With DFT (LDA), we obtain for CuAu-ordered In₀.₅Ga₀.₅P in P4̄m2 (remark: doubtful: it includes the strain energy of another functional's geometry) an energy of mixing from InP and GaP in the F-43m structure of 25.19 meV/atom.